Q: What does r²SCAN give for a Ga vacancy near the SiO2/GaN interface, polar faces (1.2 Å inside GaN from its N-polar (000-1) interface with SiO2 (interface 2), bonded to 4 N) (remark: one site in one model; a metastable level in HSE06; the defect moves or rebonds away from this site; includes a wider rearrangement of the stack; not converged with the cell's size; the same calculation in HSE06 missed its lab check)?
A: The Fermi level position above the GaN VBM where the stable charge state changes between 0 and -1 is 1.69 eV and the Fermi level position above the GaN VBM where the stable charge state changes between 0 and -2 is 1.52 eV.

Task: estimate the TASK result for an N vacancy near the interface of Si3N4 on polar GaN surfaces (3.4 Å inside the a-Si3N4 layer, measured from interface 1 with the Ga-face (0001) of GaN) (remark: one site in one model; the same calculation in HSE06 missed its lab check).
Answer: Fermi level position above the GaN VBM where the stable charge state changes between +1 and 0 2.40 eV and Fermi level position above the GaN VBM where the stable charge state changes between 0 and -1 2.88 eV